Calculations on Si_Al-V_Al in α-aluminium oxide (R-3c) (charge +1, spin 3/2, about C3 symmetry, nucleus: Al with 6 O at 1.80 to 2.07 Å, 1.94 Å from the atom with the most spin, mean of 3 alike) with r²SCAN on HSE06 geometries (remark: the ground state is unsure; the isotropic part lacks core polarization) yield an isotropic component of the aluminum-27 hyperfine interaction of -5.29 MHz and a ²⁷Al dipolar hyperfine coupling b (A∥ = a_iso + 2b) of 0.40 MHz.

Calculations on V_Al-H_i in aluminium nitride (charge 0, spin 1, about Cs symmetry, nucleus: Al with 4 N at 1.83 to 1.92 Å, 3.15 Å from the atom with the most spin, mean of 2 alike) with DD-PBE0 on HSE06 geometries (remark: the isotropic part lacks core polarization) yield an isotropic component of the aluminum-27 hyperfine interaction of -4.35 MHz and a ²⁷Al dipolar hyperfine coupling b (A∥ = a_iso + 2b) of -0.24 MHz.